Calculations on an isolated slab with 6 metal-atom layers built from bulk ferroelectric Pca21 ZrO₂ in the (100) orientation (c as the polar axis, uptake of 1 NH₃ per surface in a 26 Å² cell) with one-shot HSE06 on r2SCAN+rVV10 orbitals and geometries (remark: not checked against measurements; sensitive to the arrangement of H; the k-mesh can miss a band edge) yield an ionisation energy (mean of both faces) of 6.69 eV, an electron affinity (mean of both faces) of 1.74 eV and a computed band gap (counting any surface states) of 4.94 eV. With r2SCAN+rVV10, we obtain for a free-standing (101) slab of nonpolar orthorhombic (Pbcn) HfO₂ with 7 cation layers (indices defined for lattice constants 4.9, 5.7, 5.2 Å, nothing adsorbed) (remark: the same calculation in HSE06 missed its lab check; the k-mesh can miss a band edge) an ionisation energy (from the bulk band edge, face with the higher vacuum level) of 7.14 eV and an ionisation energy (from the bulk band edge, face with the lower vacuum level) of 6.83 eV. Calculations on an isolated slab with 4 metal-atom layers built from bulk ferroelectric Pca21 Hf₀.₅Zr₀.₅O₂ in the (001) orientation (clean slab, polar axis along c, alternating Hf/Zr layers, in-plane lattice constants optimized, areas and face polarity labels taken from the as-cut slab) with r2SCAN+rVV10 (remark: not checked against measurements; the film left that phase as it relaxed, and what it became depends on the search; the k-mesh can miss a band edge) yield an ionisation energy (polarization's positive face) of 8.43 eV, an ionisation energy (polarization's negative face) of 8.43 eV, an electron affinity (polarization's positive face) of 3.51 eV, an electron affinity (polarization's negative face) of 3.51 eV and a computed band gap (counting any surface states) of 4.92 eV. Calculations on an unsupported (112) thin film of I41/amd anatase TiO₂ with a thickness of 6 metal-atom layers (surface loading of 3 HF for every 29 Å² of each face) with r2SCAN+rVV10 (remark: the same calculation in HSE06 missed its lab check; some molecules are loosely bound and turn easily; sensitive to the arrangement of H; the k-mesh can miss a band edge) yield an ionisation energy (from the bulk band edge, mean of both faces) of 8.09 eV.